Within r2SCAN, Zn3NiTi (Pm-3m) is found to have an elastic tensor component C11 of 179 GPa, an elastic tensor component C12 of 112 GPa and an elastic tensor component C44 of 110 GPa.
Within r2SCAN, TaNbWMo (P4mm) is found to have an elastic tensor component C11 of 395 GPa, an elastic tensor component C12 of 167 GPa, an elastic tensor component C13 of 166 GPa, an elastic tensor component C33 of 393 GPa, an elastic tensor component C44 of 62.0 GPa and an elastic tensor component C66 of 65.7 GPa.
Cu2SrSeS (Cmcm) was studied in r2SCAN, where its elastic tensor component C44 equals 34.5 GPa, its elastic tensor component C55 equals 55.3 GPa and its elastic tensor component C66 equals 23.0 GPa.
Within r2SCAN, AgMg11Ca (C2/m) is found to have an elastic tensor component C11 of 78.4 GPa, an elastic tensor component C12 of 20.1 GPa, an elastic tensor component C13 of 20.1 GPa, an elastic tensor component C22 of 70.3 GPa, an elastic tensor component C23 of 31.0 GPa and an elastic tensor component C33 of 68.2 GPa.
Ta2BS (P63/mmc) was studied in r2SCAN, where its elastic tensor component C11 equals 352 GPa, its elastic tensor component C12 equals 100 GPa, its elastic tensor component C13 equals 137 GPa, its elastic tensor component C33 equals 361 GPa and its elastic tensor component C44 equals 150 GPa.
CuAg2GeS4 (Pmn21) was studied in r2SCAN, where its elastic tensor component C11 equals 88.8 GPa, its elastic tensor component C12 equals 56.1 GPa, its elastic tensor component C13 equals 38.4 GPa, its elastic tensor component C22 equals 98.6 GPa, its elastic tensor component C23 equals 57.8 GPa and its elastic tensor component C33 equals 120 GPa.
BeCs2F4 (Pnma) was studied in r2SCAN, where its elastic tensor component C44 equals 13.6 GPa, its elastic tensor component C55 equals 15.1 GPa and its elastic tensor component C66 equals 14.3 GPa.
Within r2SCAN, Ni6WTa (Pmm2) is found to have an elastic tensor component C11 of 442 GPa, an elastic tensor component C12 of 144 GPa, an elastic tensor component C13 of 174 GPa, an elastic tensor component C22 of 449 GPa, an elastic tensor component C23 of 184 GPa and an elastic tensor component C33 of 426 GPa.